Computed values

Task: estimate the PBEsol + non-self-consistent spin-orbit coupling on rescaled r²SCAN geometries result for a freestanding (0001) thin film (t = 1.28 nm) of WC (space group P-6m2) (9 atomic layers, W-terminated on both sides, ordered N adlayer of 6.8 atoms/nm² on the top surface, T = 300 K, transport along [11-20]) (remark: not checked against measurements).
Answer: ballistic conductance per unit width 7.66 G₀/nm, ballistic conductance per unit cross-sectional area 0.466 ×10¹⁵ S/m², conductance per unit cross section relative to bulk in the ballistic limit 1.56, electrical conductivity normalized to the bulk value for the same constant relaxation time 1.35 and ballistic conductance normalised by that of the bare film for the same transport direction 1.09

Q: What does RPBE on rescaled r²SCAN geometries give for a freestanding (100) thin film (t = 1.35 nm) of HfN (space group Fm-3m) (6-monolayer film, J ∥ [001], 300 K) (remark: not checked against measurements)?
A: The conductance per unit width in the ballistic limit (Fermi energy shifted by -0.2 eV) is 14.7 G₀/nm, the conductance per unit width in the ballistic limit (Fermi energy shifted by -0.1 eV) is 14.6 G₀/nm, the conductance per unit width in the ballistic limit (Fermi energy shifted by +0.1 eV) is 14.5 G₀/nm and the conductance per unit width in the ballistic limit (Fermi energy shifted by +0.2 eV) is 14.7 G₀/nm.

Q: What does r²SCAN give for a freestanding (111) thin film (t = 0.71 nm) of Au (space group Fm-3m) (slab of 3 atomic layers, ordered H adlayer (6.8 atoms/nm²) on the top surface, 300 K, transport along [10-1]) (remark: not checked against measurements; the adsorbed layer is unstable against desorbing as molecules)?
A: The conductance per unit width in the ballistic limit (Fermi energy shifted by -0.2 eV) is 6.17 G₀/nm, the conductance per unit width in the ballistic limit (Fermi energy shifted by -0.1 eV) is 6.54 G₀/nm, the conductance per unit width in the ballistic limit (Fermi energy shifted by +0.1 eV) is 6.00 G₀/nm and the conductance per unit width in the ballistic limit (Fermi energy shifted by +0.2 eV) is 6.04 G₀/nm.

Q: What does r²SCAN give for a freestanding (010) thin film (t = 2.93 nm) of TiSi2 (space group Cmcm) (21 atomic layers thick, terminated on each side by Si 1.99 Å above the next Ti plane before relaxation, current in the [001] direction at 300 K) (remark: not checked against measurements)?
A: The conductance per unit width in the ballistic limit (Fermi energy shifted by -0.2 eV) is 17.0 G₀/nm, the conductance per unit width in the ballistic limit (Fermi energy shifted by -0.1 eV) is 16.5 G₀/nm, the conductance per unit width in the ballistic limit (Fermi energy shifted by +0.1 eV) is 15.8 G₀/nm and the conductance per unit width in the ballistic limit (Fermi energy shifted by +0.2 eV) is 15.8 G₀/nm.

Task: estimate the r²SCAN result for a freestanding (100) thin film (t = 4.88 nm) of AlPt (space group P213) (40 atomic layers, both surfaces Al/Pt-terminated and cut 0.92 Å above the next Al/Pt plane, T = 300 K, transport along the lower-conductivity in-plane <100> direction) (remark: not checked against measurements).
Answer: ballistic conductance per unit width 10.0 G₀/nm, ballistic conductance per unit cross-sectional area 0.160 ×10¹⁵ S/m², conductance per unit cross section relative to bulk in the ballistic limit 0.789 and electrical conductivity normalized to the bulk value for the same constant relaxation time 0.752

Task: estimate the r²SCAN result for a freestanding (110) thin film (t = 1.86 nm) of RuSi (space group Pm-3m) (9-monolayer film, J ∥ [1-10], 300 K) (remark: not checked against measurements).
Answer: ballistic conductance per unit width 10.9 G₀/nm, ballistic conductance per unit cross-sectional area 0.454 ×10¹⁵ S/m², conductance per unit cross section relative to bulk in the ballistic limit 1.05 and electrical conductivity normalized to the bulk value for the same constant relaxation time 0.749

Task: estimate the RPBE on rescaled r²SCAN geometries result for a freestanding (110) thin film (t = 0.42 nm) of Al2Au (space group Fm-3m) (2-monolayer film, J ∥ [001], 300 K) (remark: not checked against measurements).
Answer: conductance per unit width in the ballistic limit (Fermi energy shifted by -0.2 eV) 4.03 G₀/nm, conductance per unit width in the ballistic limit (Fermi energy shifted by -0.1 eV) 3.78 G₀/nm, conductance per unit width in the ballistic limit (Fermi energy shifted by +0.1 eV) 3.97 G₀/nm and conductance per unit width in the ballistic limit (Fermi energy shifted by +0.2 eV) 4.17 G₀/nm

Task: estimate the r²SCAN result for a freestanding (111) thin film (t = 1.96 nm) of ScAl2 (space group Fd-3m) (17 atomic layers thick, terminated on each side by Al 1.64 Å above the next Sc plane before relaxation, current in the [1-21] direction at 300 K) (remark: not checked against measurements).
Answer: conductance per unit width in the ballistic limit (Fermi energy shifted by -0.2 eV) 13.2 G₀/nm, conductance per unit width in the ballistic limit (Fermi energy shifted by -0.1 eV) 12.1 G₀/nm, conductance per unit width in the ballistic limit (Fermi energy shifted by +0.1 eV) 8.97 G₀/nm and conductance per unit width in the ballistic limit (Fermi energy shifted by +0.2 eV) 9.20 G₀/nm

Q: What does RPBE on rescaled r²SCAN geometries give for a free-standing 4.71 nm thick (010) film of ZrSi2 (space group Cmcm) (31 atomic layers, both faces Si-terminated and cut 2.14 Å above the next Zr layer, 300 K, current along [001]) (remark: not checked against measurements)?
A: The conductance per unit width in the ballistic limit (Fermi energy shifted by -0.2 eV) is 21.7 G₀/nm, the conductance per unit width in the ballistic limit (Fermi energy shifted by -0.1 eV) is 23.2 G₀/nm, the conductance per unit width in the ballistic limit (Fermi energy shifted by +0.1 eV) is 24.3 G₀/nm and the conductance per unit width in the ballistic limit (Fermi energy shifted by +0.2 eV) is 26.1 G₀/nm.

Q: What does RPBE on rescaled r²SCAN geometries give for a free-standing 1.31 nm thick (0001) film of TaSi2 (space group P6222) (6 atomic layers, 300 K, current along [10-10]) (remark: not checked against measurements)?
A: The conductance per unit width in the ballistic limit (Fermi energy shifted by -0.2 eV) is 9.45 G₀/nm, the conductance per unit width in the ballistic limit (Fermi energy shifted by -0.1 eV) is 9.30 G₀/nm, the conductance per unit width in the ballistic limit (Fermi energy shifted by +0.1 eV) is 9.65 G₀/nm and the conductance per unit width in the ballistic limit (Fermi energy shifted by +0.2 eV) is 9.30 G₀/nm.

Task: estimate the PBEsol on rescaled r²SCAN geometries result for a freestanding (100) thin film (t = 0.49 nm) of Ni2Si (space group Pnma) (12 atomic planes thick, nickel outermost on each side, initially 0.63 Å from the nickel plane beneath, conduction along [001] at 300 K) (remark: not checked against measurements).
Answer: conductance per unit width in the ballistic limit (Fermi energy shifted by -0.2 eV) 4.68 G₀/nm